Simulation summary

Compound & System & Method & Remark & Result \\
\hline
gas-phase reaction GeMe3(hmds) → GeMe3 + hmds & hmds: bis(trimethylsilyl)amido & ωB97M-V//PBE0-D3(BJ) & not checked against measurements & bond dissociation enthalpy, ΔH_298 381.8 kJ/mol; G(products) − G(reactants) at 298 K and 1 bar 314 kJ/mol; G(products) − G(reactants) at 500 K and 1 bar 268 kJ/mol; G(products) − G(reactants) at 700 K and 1 bar 223 kJ/mol \\
gas-phase reaction SnCl2(OH2) → SnCl2 + H2O & - & CCSD(T)//PBE0-D3(BJ) & not checked against measurements & bond dissociation enthalpy, ΔH_298 59.9 kJ/mol \\
gas-phase reaction BiMe2(NHMe) → BiMe2 + NHMe & - & ωB97M-V//PBE0-D3(BJ) & not checked against measurements & bond dissociation enthalpy, ΔH_298 201.2 kJ/mol; G(products) − G(reactants) at 298 K and 1 bar 151 kJ/mol; G(products) − G(reactants) at 500 K and 1 bar 116 kJ/mol; G(products) − G(reactants) at 700 K and 1 bar 81 kJ/mol \\
gas-phase reaction GeMe3(NHtBu) → GeMe3 + NHtBu & - & ωB97M(2)//PBE0-D3(BJ) & not checked against measurements & bond dissociation enthalpy, ΔH_298 352.0 kJ/mol \\
gas-phase reaction Ir(allyl)(chd) → Ir(allyl) + chd & chd: 1,3-cyclohexadiene & PBE0-D3(BJ) & not checked against measurements & bond dissociation enthalpy, ΔH_298 325.5 kJ/mol; ΔrS(298 K, 1 bar) 187 J/(mol K) \\
the gas-phase reaction BH2(tBu) → BH2 + tBu & - & r²SCAN-D4//PBE0-D3(BJ) & not checked against measurements & bond dissociation enthalpy, ΔH_298 364.7 kJ/mol \\
the gas-phase reaction Si(OMe)3(hfac) → Si(OMe)3 + hfac & hfac: hexafluoroacetylacetonato & CCSD(T)//PBE0-D3(BJ) & not checked against measurements & bond dissociation enthalpy, ΔH_298 470.6 kJ/mol \\
gas-phase reaction COF2 → COF + F & - & CCSD(T)//PBE0-D3(BJ) & - & bond dissociation enthalpy, ΔH_298 502.9 kJ/mol \\
the gas-phase reaction Si(OMe)3(OSiH3) → Si(OMe)2(OSiH3) + OMe & - & ωB97M-V//PBE0-D3(BJ) & not checked against measurements & bond dissociation enthalpy, ΔH_298 520.4 kJ/mol; G(products) − G(reactants) at 298 K and 1 bar 465 kJ/mol; G(products) − G(reactants) at 500 K and 1 bar 427 kJ/mol; G(products) − G(reactants) at 700 K and 1 bar 388 kJ/mol \\
gas-phase reaction Zr(NMe2)4(thf) → Zr(NMe2)4 + THF & thf: tetrahydrofuran & ωB97M(2)//PBE0-D3(BJ) & not checked against measurements & bond dissociation enthalpy, ΔH_298 54.2 kJ/mol \\
gas-phase reaction SnH3Br → SnH2Br + H & - & ωB97M(2)//PBE0-D3(BJ) & - & bond dissociation enthalpy, ΔH_298 311.7 kJ/mol \\
gas-phase reaction Ti(SiH3)4 → Ti(SiH3)3 + SiH3 & - & r²SCAN-D4//PBE0-D3(BJ) & not checked against measurements; a species has a lower, rearranged form & bond dissociation enthalpy, ΔH_298 171.3 kJ/mol \\
gas-phase reaction GeF4(AsH3) → GeF4 + AsH3 & - & ωB97M(2)//PBE0-D3(BJ) & not checked against measurements; a ligand is only loosely held & bond dissociation enthalpy, ΔH_298 5.5 kJ/mol \\
gas-phase reaction SiF3Br → SiF2Br + F & - & ωB97M-V//PBE0-D3(BJ) & - & bond dissociation enthalpy, ΔH_298 663.0 kJ/mol; G(products) − G(reactants) at 298 K and 1 bar 616 kJ/mol; G(products) − G(reactants) at 500 K and 1 bar 585 kJ/mol; G(products) − G(reactants) at 700 K and 1 bar 553 kJ/mol \\
gas-phase reaction ScCl2I → ScCl2 + I & - & ωB97M-V//PBE0-D3(BJ) & not checked against measurements; unsure, as CCSD(T) disagrees & bond dissociation enthalpy, ΔH_298 330.5 kJ/mol; G(products) − G(reactants) at 298 K and 1 bar 293 kJ/mol; G(products) − G(reactants) at 500 K and 1 bar 267 kJ/mol; G(products) − G(reactants) at 700 K and 1 bar 240 kJ/mol \\
gas-phase reaction SiHF3 → SiF3 + H & - & ωB97M(2)//PBE0-D3(BJ) & - & bond dissociation enthalpy, ΔH_298 419.0 kJ/mol \\
gas-phase reaction ZnMe(NEt2) → Zn(NEt2) + Me & - & ωB97M-V//PBE0-D3(BJ) & this method missed its lab check & bond dissociation enthalpy, ΔH_298 324.4 kJ/mol; G(products) − G(reactants) at 298 K and 1 bar 279 kJ/mol; G(products) − G(reactants) at 500 K and 1 bar 246 kJ/mol; G(products) − G(reactants) at 700 K and 1 bar 213 kJ/mol \\
the gas-phase reaction InMe2(nBu) → InMe2 + nBu & - & PBE0-D3(BJ) & not checked against measurements & bond dissociation enthalpy, ΔH_298 237.5 kJ/mol; ΔrS(298 K, 1 bar) 183 J/(mol K) \\
gas-phase reaction SnH2 → SnH + H & - & CCSD(T)//PBE0-D3(BJ) & spin-orbit coupling is treated only roughly & bond dissociation enthalpy, ΔH_298 252.9 kJ/mol \\
the gas-phase reaction MoCl4(NCMe)2 → MoCl4(NCMe) + MeCN & NCMe: acetonitrile & PBE0-D3(BJ) & this method missed its lab check & bond dissociation enthalpy, ΔH_298 52.8 kJ/mol; ΔrS(298 K, 1 bar) 145 J/(mol K) \\
gas-phase reaction GeCl2(NMe2)2 → GeCl2(NMe2) + NMe2 & - & ωB97M(2)//PBE0-D3(BJ) & not checked against measurements & bond dissociation enthalpy, ΔH_298 308.5 kJ/mol \\
the gas-phase reaction Zr(OMe)4(thf) → Zr(OMe)4 + THF & thf: tetrahydrofuran & ωB97M-V//PBE0-D3(BJ) & not checked against measurements & bond dissociation enthalpy, ΔH_298 52.9 kJ/mol; G(products) − G(reactants) at 298 K and 1 bar 5 kJ/mol; G(products) − G(reactants) at 500 K and 1 bar -29 kJ/mol; G(products) − G(reactants) at 700 K and 1 bar -61 kJ/mol \\
the gas-phase reaction Ga(tfac) → Ga + tfac & tfac: trifluoroacetylacetonato & CCSD(T)//PBE0-D3(BJ) & not checked against measurements & bond dissociation enthalpy, ΔH_298 422.8 kJ/mol \\
gas-phase reaction Fe(cod)(CO)3 → Fe(cod)(CO)2 + CO & cod: 1,5-cyclooctadiene & ωB97M(2)//PBE0-D3(BJ) & this method missed its lab check; far from the other functionals & bond dissociation enthalpy, ΔH_298 276.3 kJ/mol \\
gas-phase reaction Zr(NEt2)(OMe)3 → Zr(OMe)3 + NEt2 & - & r²SCAN-D4//PBE0-D3(BJ) & not checked against measurements & bond dissociation enthalpy, ΔH_298 327.9 kJ/mol \\
the gas-phase reaction Rh(MeCp)(CO)2 → Rh(MeCp)(CO) + CO & - & CCSD(T)//PBE0-D3(BJ) & not checked against measurements; a ground state's spin is unsure & bond dissociation enthalpy, ΔH_298 222.3 kJ/mol \\
gas-phase reaction InH2Me → InHMe + H & - & CCSD(T)//PBE0-D3(BJ) & not checked against measurements & bond dissociation enthalpy, ΔH_298 299.8 kJ/mol \\
the gas-phase reaction SiMe2Cl2 → SiMeCl2 + Me & - & ωB97M-V//PBE0-D3(BJ) & - & bond dissociation enthalpy, ΔH_298 398.7 kJ/mol; G(products) − G(reactants) at 298 K and 1 bar 348 kJ/mol; G(products) − G(reactants) at 500 K and 1 bar 313 kJ/mol; G(products) − G(reactants) at 700 K and 1 bar 279 kJ/mol \\
the gas-phase reaction GeBr4 → GeBr3 + Br & - & r²SCAN-D4//PBE0-D3(BJ) & - & bond dissociation enthalpy, ΔH_298 287.0 kJ/mol \\
gas-phase reaction SiCl3(OH) → SiCl2(OH) + Cl & - & ωB97M-V//PBE0-D3(BJ) & - & bond dissociation enthalpy, ΔH_298 474.7 kJ/mol; G(products) − G(reactants) at 298 K and 1 bar 431 kJ/mol; G(products) − G(reactants) at 500 K and 1 bar 401 kJ/mol; G(products) − G(reactants) at 700 K and 1 bar 371 kJ/mol \\
gas-phase reaction Zr(NMe2)3(OAc) → Zr(NMe2)3 + OAc & - & ωB97M(2)//PBE0-D3(BJ) & not checked against measurements; the functionals disagree widely & bond dissociation enthalpy, ΔH_298 551.1 kJ/mol \\
gas-phase reaction Ti(SiCl3)Cl3 → TiCl3 + SiCl3 & - & r²SCAN-D4//PBE0-D3(BJ) & not checked against measurements & bond dissociation enthalpy, ΔH_298 173.8 kJ/mol \\